With r2SCAN, we obtain for a (001) slab of Ba₄TeI₄ (space group C2/m) (slab thickness = 10.3 Å) a workfunction of 2.38 eV. With LDA, we obtain for Cu₂InBi₂Se₂O₄ (space group I4/mmm) a DOS within ~0.4 eV of E_F of 0.272 states/eV per atom. Calculations on a neutral H interstitial in CsNiBr3 (space group P63/mmc) (30-atom cell) with DD-r2SCANH (remark: doubtful) yield a calculated largest energy gap near the Fermi level of 4.389 eV, a calculated E_LUMO − E_HOMO of 4.389 eV, a net spin magnetic moment per cell of 9 μ_B and a largest atomic spin magnetic moment of 1.680 μ_B. Calculations on Pt₄Se₃S (space group P1̄) with PBEsol yield a formation energy per atom of -0.32 eV atom⁻¹. With WC, we obtain for an O-on-N substitution (next to 2 Hf and 4 Ti) in HfTi₃C₂N₂ (space group Pmmm) (25% O doping) a DOS within ~0.4 eV of E_F of 0.291 states/eV per atom. Calculations on a Ru-on-Ge substitution in cubic In₂Ge₂O₇ (on 1 of 8 sublattice sites) with r2SCAN yield a substitutional energy of 2.34 eV. Calculations on Fe substituting for Mo (site 2 of 4) in a sheet of TiMo4S8Se2 (1 in 8) with r2SCAN yield a calculated E_LUMO − E_HOMO of 0.000 eV. Calculations on Li substituting for V in VIr3 (space group Pm-3m) (1 in 8) with PBEsol yield a DOS within ~0.4 eV of E_F of 0.647 states/eV per atom.